Calculated properties

tetragonal MgZrNi$_{2}$Bi$_{2}$ (I-42d)
functional: GGA-PBEsol
energy of formation: -0.40 eV per atom

orthorhombic Mg$_{5}$In (Amm2)
functional: SevenNet-0 (machine-learned potential)
energy of formation: -0.04 eV per atom

orthorhombic RuInPb (Imma)
functional: HSE
energy of formation: 0.13 eV per atom

BaAlAs2O8 (P-3m1)
functional: r²SCAN
energy of formation: -2.01 eV per atom